Computed values

According to r²SCAN, an H that isn't a hydroxyl's at an O vacancy holding one H (charge 0; with one electron trapped on metals) in amorphous GaZnO_x (Ga/Zn = 5/1) (remark: not checked against measurements; a learned potential made the glass; such forms are almost never the stable ones; some sites may ionize in a larger cell; some sites aren't minima in HSE06) has an isotropic ¹H hyperfine coupling (mean over 21 sites) of 96 MHz, an isotropic ¹H hyperfine coupling (lowest of 21 sites) of -1 MHz, an isotropic ¹H hyperfine coupling (highest of 21 sites) of 273 MHz, a scatter (1σ) of the isotropic ¹H hyperfine coupling (over 21 sites) of 80 MHz, an isotropic ¹H hyperfine coupling (mean over the 3 sites where it's bonded to 1 Ga) of 42 MHz and an isotropic ¹H hyperfine coupling (mean over the 13 sites where it's bonded to 2 Ga) of 108 MHz.